At the DFT-HSE06 level, the orthorhombic RaMg2S3 (010) surface (Immm) (7.8 Å slab) shows a computed band gap of 2.86 eV.
At the TASK level, the orthorhombic GaAlAsSb (010) surface (Pmm2) (18.8 Å slab) shows a computed band gap of 1.30 eV.
According to DFT-r2SCAN, cubic HfRuCo4 (F-43m) has a computed band gap of 0.00 eV.
At the DFT-HSE06 level, the (110) surface of Pb3SnS2Se2 (P4/mmm) (14.9 Å film) shows a computed band gap of 0.73 eV.